{"compound": "amorphous indium-gallium oxide with a cation ratio of In:Ga = 3:1", "method": "TASK", "remark": "a learned potential made the glass; this method's gaps are too narrow, to judge by measurements; larger cells give narrower gaps", "computed band gap including tail states [eV]": 2.24}
{"compound": "La2Si2O7, amorphous phase", "method": "DD-PBE0 on r2SCAN+rVV10 cells", "remark": "a learned potential made the glass", "computed band gap including tail states [eV]": 7.32}
{"compound": "amorphous gallium-zinc oxide with a cation ratio of Ga:Zn = 1:2", "method": "TASK", "remark": "a learned potential made the glass; this method's gaps are too narrow, to judge by measurements; larger cells give narrower gaps", "computed band gap including tail states [eV]": 2.59}
{"compound": "amorphous Sn-Zn oxide (Sn:Zn = 1:2)", "method": "DD-RSH-CAM (Thomas-Fermi range)", "remark": "a learned potential made the glass; not checked against measurements; this method's gaps are too wide, to judge by measurements on In-Ga-Zn oxides; larger cells give narrower gaps", "computed band gap including tail states [eV]": 4.09}
{"compound": "amorphous In-W oxide (In:W = 5:1)", "method": "HISS", "remark": "a learned potential made the glass; not checked against measurements; larger cells give narrower gaps", "computed band gap including tail states [eV]": 3.72}
{"compound": "amorphous sp²-bonded BN", "method": "HSE06 on r2SCAN+rVV10 cells", "remark": "the glass is a bond-switching model", "computed band gap including tail states [eV]": 3.39}
{"compound": "amorphous SiOCN with 11% H", "method": "HSE06 on r2SCAN+rVV10 cells", "remark": "the glass is a bond-switching model", "computed band gap including tail states [eV]": 5.63}
{"compound": "organosilicate glass (SiCOH) with CH2 as a quarter of its bridges", "method": "HSE06 on r2SCAN+rVV10 cells", "remark": "the glass is a bond-switching model", "computed band gap including tail states [eV]": 6.34}
{"compound": "amorphous In-Zn oxide (In:Zn = 1:1)", "method": "HSE06 hybrid DFT", "remark": "a learned potential made the glass; this method's gaps are too narrow, to judge by measurements; larger cells give narrower gaps", "computed band gap including tail states [eV]": 1.97}
{"compound": "amorphous In-Ga oxide (In:Ga = 1:1)", "method": "G₀W₀@r2SCAN", "remark": "a learned potential made the glass; larger cells give narrower gaps", "computed band gap including tail states [eV]": 3.05}
{"compound": "amorphous InGaZnO with metal composition In:Ga:Zn = 2:3:1 in atomic ratio", "method": "G₀W₀@r2SCAN", "remark": "a learned potential made the glass; larger cells give narrower gaps", "computed band gap including tail states [eV]": 3.14}
{"compound": "hydrogenated amorphous silicon carbide (SiC:H) with 42% H", "method": "HSE06 on r2SCAN+rVV10 cells", "remark": "the glass is a bond-switching model", "computed band gap including tail states [eV]": 3.70}
{"compound": "amorphous indium-zinc oxide with a cation ratio of In:Zn = 2:1", "method": "DD-RSH-CAM (Thomas-Fermi range)", "remark": "a learned potential made the glass; this method's gaps are too wide, to judge by measurements; larger cells give narrower gaps", "computed band gap including tail states [eV]": 3.34}
{"compound": "amorphous Y2Si2O7", "method": "HSE06 on r2SCAN+rVV10 cells", "remark": "a learned potential made the glass", "computed band gap including tail states [eV]": 6.02}
{"compound": "WO3, amorphous phase", "method": "DD-PBE0 on r2SCAN+rVV10 cells", "remark": "a learned potential made the glass", "computed band gap including tail states [eV]": 4.81}
{"compound": "Hf2Si2O5N2, amorphous phase", "method": "HSE06 on r2SCAN+rVV10 cells", "remark": "a learned potential made the glass", "computed band gap including tail states [eV]": 4.38}